compound & case & method & remark & result \\
\hline
bare TiN(100) surface & reaction MoO2Cl2 → MoO2Cl* + Cl* at a full inhibitor layer of thiophene (bound by thiophene → C4H3S* + ½ H2; 3.9 per nm²), less one molecule per cell,, surface cell area 1.78 nm², p = 10 Pa & transition-state theory on optB88-vdW//r2SCAN+rVV10 & not checked against measurements; its electronic state is in doubt; the inhibitors move aside, over an unknown barrier; with estimated vibrations & Arrhenius Ea of the reaction from the adsorbed state at 400 °C 0.81 eV; base-10 logarithm of the unimolecular rate constant from the adsorbed state in s⁻¹ at 400 °C 7.1; base-10 logarithm of the reverse rate coefficient in s⁻¹ at 400 °C 9.5; base-10 logarithm of the per-site forward rate in s⁻¹ at 400 °C, assuming no reverse reaction 4.2 \\
reaction SiC* → C* + Si* on Si-terminated MnP-type RhSi(011) (axes b < a < c) & - & harmonic transition-state theory on optB88-vdW//rev-vdW-DF2 & the same calculation in rev-vdW-DF2 missed its lab check on barriers; the surface itself rearranges & 200 °C forward rate constant, log10(k/s⁻¹) 8.6; 300 °C forward rate constant, log10(k/s⁻¹) 9.4; 400 °C forward rate constant, log10(k/s⁻¹) 9.9 \\
ZrO2 (polar orthorhombic, Pca2_1) co-doped with Gd on 6.25% and Sc on 6.25% of cation sites, with charge-compensating vacancies on 3.12% of the O sublattice & fully relaxed, single Zr28Gd2Sc2O62 SQS & DFT (LDA) & a more distorted form of the stress-free polar phase is lower & one third of the trace of the static dielectric tensor at fixed strain 28.2; static k value along the long a-axis at fixed strain 21.6; low-frequency dielectric constant along [010], clamped cell 26.3; ε33^S (static, polar axis c) 36.7 \\
wurtzite GaN with 16.7% Ca and 16.7% Sn on the cation sublattice & fully relaxed, single Ga32Ca8Sn8N48 SQS & r2SCAN+rVV10 & not checked against measurements & ε11^S (static, ⊥ c) 11.08; ε33^S (static) 12.66 \\
gas-phase dissociative ionization e⁻ + Si(nBu)F2 → SiF2 + nBu⁺ (rearranged) + 2 e⁻ & - & B2GP-PLYP-D3(BJ)//ωB97X-D3(BJ) & not checked against measurements & minimum energy thermochemically required for the reaction at 0 K 8.71 eV \\
fluorite calcium fluoride & O–O defect pair (O(F)–O(F)), q = 0 & DFT-r2SCAN & - & mean Bader charge per atom for 2 Ca atoms lying 2.1 Å from the defect center 1.65 e; mean Bader charge per atom for 8 F atoms lying 3.1 Å from the defect center -0.85 e; mean Bader charge per atom for 2 Ca atoms lying 3.2 Å from the defect center 1.69 e; mean Bader charge per atom for 2 Ca atoms lying 3.3 Å from the defect center 1.69 e; mean Bader charge per atom for 2 F atoms lying 3.9 Å from the defect center -0.85 e \\
Hf0.5Zr0.5O2 (polar orthorhombic, Pca2_1) co-doped with Gd on 3.12% and Sc on 3.12% of cation sites, with charge-compensating vacancies on 1.56% of the O sublattice & fully relaxed, single Hf15Zr15GdScO63 SQS & r2SCAN+rVV10 & - & V/N_cation 33.68 Å³; mean anion polar displacement (fluorite reference) 0.270 angstrom \\
clean Ru(0001) surface & C atom (bonded to 3 H and Ga, and to Ru of the surface; one of 3 alike) of intact adsorbed GaMe3, θ = 0.99 nm⁻² & r2SCAN ΔSCF on r2SCAN+rVV10 geometries & its lab check passed, but had no case like this; at best metastable, as a reacted form is lower & C 1s core-level binding energy (CLBE, Fermi-level reference, aligned to one measured peak) 283.41 eV \\